Calculated properties

formula & symmetry & case & functional & remark & result \\
\hline
RuCl2 + F⁻ channel of DEA to gaseous RuFCl2 & - & - & ωB97M-V//ωB97X-D3(BJ) & not checked against measurements & thermodynamic threshold (T = 0 K) -0.08 eV \\
β-Si3N4 & P63/m & C on Si's site next to O on N's site, charge -2, spin 1/2, on the N site with 3 Si at a mean 1.74 Å, about C1 symmetry, nucleus: Si with 4 N at 1.74 to 1.76 Å, 2.92 Å from the atom with the most spin & HSE06 & the isotropic part lacks core polarization & ²⁹Si principal hyperfine coupling constant (smallest in magnitude) -30.2 MHz; ²⁹Si A-tensor principal component of second-largest magnitude -31.0 MHz; largest-magnitude principal value of the ²⁹Si hyperfine tensor -38.9 MHz \\
amorphous InGaZnO_x (In/Ga/Zn molar ratio 4/2/3) & - & In atom (bonded to 6 O at 2.08 to 2.26 Å), no defects, quench #4 & r2SCAN with semicore states & such values missed their lab check, which had only other elements; a learned potential made the glass & ¹¹⁵In quadrupole coupling C_Q (eQV_zz/h) -181 MHz \\
gas-phase dissociation AuMe(CNMe)⁺ → AuMe⁺ + CNMe & - & CNMe: methyl isocyanide & ωB97M-V//ωB97X-D3(BJ) & not checked against measurements & dissociation energy at 0 K 2.82 eV \\
B-Ta2O5 & C2/c & interstitial Cu & r2SCAN with HSE06 band edges & a further charge may be stable; a lower state may be missing & most positive thermodynamically stable charge state 3 e; lowest stable charge state 0.00 e \\
gas-phase reaction Rh(allyl)(cod) + NH3 → Rh(NH2)(cod) + propene & - & cod: 1,5-cyclooctadiene & transition-state theory on CCSD(T)//PBE0-D3(BJ) & not checked against measurements; the saddle lies below the separated products; the barrier from the reactants' complex may be much higher & decadic logarithm of the rate per molecule (s⁻¹) at T = 200 °C with 100 Pa of the co-reactant -7.0; decadic logarithm of the rate per molecule (s⁻¹) at T = 300 °C with 100 Pa of the co-reactant -5.4; decadic logarithm of the rate per molecule (s⁻¹) at T = 400 °C with 100 Pa of the co-reactant -4.3 \\
Al$_{0.75}$Sc$_{0.25}$N in the sodium chloride structure with Zn occupying 6.25% of the cation positions and 2.08% of the N positions left vacant to balance the charge & - & zero external stress, random alloy modelled by one Al$_{33}$Sc$_{12}$Zn$_3$N$_{47}$ SQS & PBEsol & not checked against measurements & cell parameter a 4.189 angstrom \\
monoclinic (P21/c) Hf0.5Zr0.5O2 with W on 12.5% of the cation sites and compensating vacancies on 6.25% of the cation sites & - & stress-free, one quasi-random Zr14Hf12W4O64 cell & HSE06 & not checked against measurements & theoretical band gap E$_g$ (counting any defect levels) 4.34 eV \\
Ir(acac)3* on Ir(111) with 15.5 Si* per nm² & - & 1.61 nm² cell, acac: acetylacetonate & optB88-vdW//rev-vdW-DF2 & the same calculation in rev-vdW-DF2 missed its lab check on clean surfaces & chemisorption or physisorption energy (negative if bound) -0.88 eV \\
Sc-substituted polar orthorhombic Hf$_{0.5}$Zr$_{0.5}$O$_2$ with Sc on 6.25% of cation sites and 1.56% of the O sites vacant to compensate it & - & Hf$_{15}$Zr$_{15}$Sc$_2$O$_{63}$ SQS (one configuration), (111) film strained biaxially by -1%, collective polarization reversal, anions crossing the cation planes, Pbcm-mediated & r2SCAN+rVV10 & not checked against measurements & transition-state energy for polarization switching, relative to the initial polar state 145.4 meV per formula unit; end-point energy difference of the switching path (final minus initial) at fixed dopant arrangement 5.8 meV per formula unit; spontaneous polarisation along c, taken as half the switched charge 66.0 μC/cm2; projection of the spontaneous electric polarisation onto the film normal 38.8 μC/cm2 \\
gas-phase DEA reaction PFBr$_2$ + e⁻ → PFBr + Br⁻ & - & - & CCSD(T)//ωB97X-D3(BJ) & not checked against measurements & thermodynamic threshold (T = 0 K) -0.55 eV \\
diamond cubic Si & Fd-3m & B on Si's site next to interstitial Na, charge 0, C3v symmetry, local vibrational mode: the highest of 2 & PBEsol at r2SCAN's lattice & - & harmonic wavenumber for a supercell of 64 lattice sites with single-k-point sampling 681 cm-1 \\
IGZO (ZnInGaO$_4$) & R3m & $\mathrm{Er_{Zn}}$ defect, chemical potentials referenced to the elemental phases & r2SCAN with HSE06 band edges & the guest's 4f shell is frozen; not checked against measurements & midgap formation energy -5.43 eV; preferred defect charge q with the electron chemical potential at mid-gap 1 e \\
single gas-phase pair of neutral Y and Xe atoms & - & lowest potential curve found, separated-atom asymptote set to zero & scalar-relativistic Hartree-Fock & not checked against measurements & pair interaction energy at an interatomic distance of 3.75 Å 0.235 eV \\
N on Se's site beside N on Se's site in the same plane in free-standing monolayer 2H-WSe2 & - & - & HSE06 & - & maximum stable defect charge q$_{max}$ 0.00 e; most negative stable charge state -2 e \\
Zr-substituted perovskite CaTiO$_3$ (6 Zr on Ti sites per 8 formula units) & - & one special quasirandom structure, stress-free, space group P21, pseudo-cubic axes ordered a ≤ b ≤ c & LDA & the same calculation in PBEsol on the r2SCAN+rVV10 structure missed its lab check & optical dielectric constant along the a axis 5.01; ε$_∞$ (E ∥ b) 4.98; cc component of the high-frequency dielectric tensor ε$_∞$ 4.83 \\